First-principles data

According to r2SCAN, tetragonal ordered ScIn0.8Al0.2 (#123) (remark: metallic, and in good metals electrons carry most of the heat) has a bulk over shear modulus of 1.67, a longitudinal sound speed of 4.94 km/s, a transverse sound speed of 2.85 km/s, a mean sound speed of 3.16 km/s, a Debye temperature of 338 K and a minimum lattice thermal conductivity of 0.76 W/(m K).
At the r2SCAN level, cubic W2Ru6B (#225) (remark: metallic, and in good metals electrons carry most of the heat) shows a bulk over shear modulus of 1.79, a longitudinal sound speed of 6.42 km/s, a transverse sound speed of 3.63 km/s, a mean sound speed of 4.04 km/s, a Debye temperature of 507 K and a minimum lattice thermal conductivity of 1.4 W/(m K).
At the r2SCAN+rVV10 level, monoclinic Nb2WTe6 (#12) (remark: metallic, and in good metals electrons carry most of the heat) shows a bulk over shear modulus of 1.77, a longitudinal sound speed of 2.94 km/s, a transverse sound speed of 1.67 km/s, a mean sound speed of 1.85 km/s, a Debye temperature of 184 K and a minimum lattice thermal conductivity of 0.39 W/(m K).
At the r2SCAN level, Mn(BH4)2 (I41/acd) shows a bulk over shear modulus of 2.07, a longitudinal sound speed of 5.61 km/s, a transverse sound speed of 3.04 km/s, a mean sound speed of 3.40 km/s, a Debye temperature of 505 K and a minimum lattice thermal conductivity of 1.6 W/(m K).
According to r2SCAN, tetragonal Ru2TaSn (#139) (remark: metallic, and in good metals electrons carry most of the heat) has a bulk over shear modulus of 3.31, a longitudinal sound speed of 5.05 km/s, a transverse sound speed of 2.35 km/s, a mean sound speed of 2.64 km/s, a Debye temperature of 312 K and a minimum lattice thermal conductivity of 0.85 W/(m K).
At the r2SCAN+rVV10 level, monoclinic CsTlWS4 (#11) shows a bulk over shear modulus of 2.61, a longitudinal sound speed of 2.41 km/s, a transverse sound speed of 1.22 km/s, a mean sound speed of 1.36 km/s, a Debye temperature of 130 K and a minimum lattice thermal conductivity of 0.28 W/(m K).
At the r2SCAN level, monoclinic Ca2InSbO6 (#12) shows a bulk over shear modulus of 2.29, a longitudinal sound speed of 6.81 km/s, a transverse sound speed of 3.58 km/s, a mean sound speed of 4.00 km/s, a Debye temperature of 511 K and a minimum lattice thermal conductivity of 1.4 W/(m K).
According to r2SCAN, orthorhombic Ca3Al2N4 (#19) has a bulk over shear modulus of 1.54, a longitudinal sound speed of 8.37 km/s, a transverse sound speed of 4.93 km/s, a mean sound speed of 5.47 km/s, a Debye temperature of 682 K and a minimum lattice thermal conductivity of 1.8 W/(m K).
At the r2SCAN level, tetragonal Fe7Ni (#139) (remark: metallic, and in good metals electrons carry most of the heat) shows a bulk over shear modulus of 2.16, a longitudinal sound speed of 6.17 km/s, a transverse sound speed of 3.30 km/s, a mean sound speed of 3.69 km/s, a Debye temperature of 485 K and a minimum lattice thermal conductivity of 1.4 W/(m K).
At the r2SCAN level, orthorhombic Y2Pt4Ga5 (#69) (remark: metallic, and in good metals electrons carry most of the heat) shows a bulk over shear modulus of 2.49, a longitudinal sound speed of 4.42 km/s, a transverse sound speed of 2.26 km/s, a mean sound speed of 2.53 km/s, a Debye temperature of 286 K and a minimum lattice thermal conductivity of 0.72 W/(m K).
At the r2SCAN+rVV10 level, SrCeP2 (R-3m) shows a bulk over shear modulus of 1.67, a longitudinal sound speed of 5.18 km/s, a transverse sound speed of 2.99 km/s, a mean sound speed of 3.32 km/s, a Debye temperature of 331 K and a minimum lattice thermal conductivity of 0.70 W/(m K).
At the r2SCAN level, orthorhombic AgZn6Ga2 (#71) (remark: metallic, and in good metals electrons carry most of the heat) shows a bulk over shear modulus of 2.07, a longitudinal sound speed of 4.13 km/s, a transverse sound speed of 2.24 km/s, a mean sound speed of 2.50 km/s, a Debye temperature of 293 K and a minimum lattice thermal conductivity of 0.74 W/(m K).